First-principles data

a (102)-oriented KCuSn₃ surface [I4mm, tetragonal] was studied in r²SCAN, where its surface energy per unit area equals 0.49 J/m².

The (01-18) surface of Mg3MnNi8 [R3m] was studied in r²SCAN, where its surface energy per unit area equals 1.91 J/m².

a (110)-oriented Ti₆HgBi surface [Pm-3, cubic] was studied in r²SCAN, where its surface energy per unit area equals 1.72 J/m².

Within r2SCAN+rVV10, a (101)-oriented In₂TeS₂ surface [I4₁md, tetragonal] (remark: may be polar) is found to have a surface energy per unit area of 0.58 J/m².

a (01-15)-oriented Fe₄RhGa₂ surface [R-3m, rhombohedral] was studied in r²SCAN, where its surface energy per unit area equals 2.03 J/m².

Within r²SCAN, a (-112)-oriented ordered Hf₀.₂₅Ti₀.₇₅O₂ surface [P-1, triclinic] is found to have a surface energy per unit area of 1.05 J/m².

a (111)-oriented cubic Laves phase CaNi₂ surface was studied in r²SCAN, where its surface energy per unit area equals 1.18 J/m².

Within r²SCAN, a (01-12)-oriented Co₃Ge₂ surface [R-3m, rhombohedral] is found to have a surface energy per unit area of 1.43 J/m².

Within r²SCAN, a (221)-oriented Ti₈C₃N₂ surface [C2/m, monoclinic] is found to have a surface energy per unit area of 2.01 J/m².

Within r2SCAN+rVV10, a (40-1)-oriented Sb₃Te₂Se₂ surface [C2/m, monoclinic] is found to have a surface energy per unit area of 0.26 J/m².

Within r2SCAN+rVV10, the (310) surface of Er2MgSe4 [Fd-3m] is found to have a surface energy per unit area of 0.81 J/m².

a (130)-oriented HfTi₂O surface [Cmmm, orthorhombic] was studied in r²SCAN, where its surface energy per unit area equals 2.30 J/m².

a (100)-oriented Cu₂CdSiSe₂S₂ surface [C2, monoclinic] was studied in r2SCAN+rVV10 (remark: may be polar), where its surface energy per unit area equals 1.13 J/m².

Within r2SCAN+rVV10, a (001)-oriented La₆BiS₄ surface [Cmcm, orthorhombic] is found to have a surface energy per unit area of 0.92 J/m².

Within r²SCAN, a (12-32)-oriented Mg₂Ni₃Si surface [R-3m, rhombohedral] (ISPIN = 1) is found to have a surface energy per unit area of 1.99 J/m².

The (112) surface of Tl3ZnCl5 [I4/mcm] was studied in r²SCAN, where its surface energy per unit area equals 0.16 J/m².

The (210) facet of nickel orthotitanate (Ni₂TiO₄) [Fd-3m, cubic] was studied in r²SCAN (remark: may be polar), where its surface energy per unit area equals 1.67 J/m².

Within r²SCAN, a (100)-oriented Sr₃GaO surface [Pm-3m, cubic] is found to have a surface energy per unit area of 0.58 J/m².

The (101) facet of lithium scandate (LiScO₂) [I4₁/amd, tetragonal] was studied in r2SCAN+rVV10, where its surface energy per unit area equals 1.23 J/m².

a (110)-oriented Al₂VO₅ surface [Cmcm, orthorhombic] was studied in r2SCAN+U+rVV10, where its surface energy per unit area equals 1.33 J/m².

a (111)-oriented Co₈N surface [Fm-3m, cubic] was studied in r²SCAN, where its surface energy per unit area equals 2.01 J/m².

The (112) surface of PbLa2Se4 [I-42d] was studied in r2SCAN+rVV10, where its surface energy per unit area equals 0.67 J/m².

Within r2SCAN+rVV10, a (113)-oriented LaScAu surface [P4/nmm, tetragonal] is found to have a surface energy per unit area of 1.34 J/m².

Within r²SCAN, the (10-11) surface of Zr3Nb2Ga3 [P63/mcm] is found to have a surface energy per unit area of 2.18 J/m².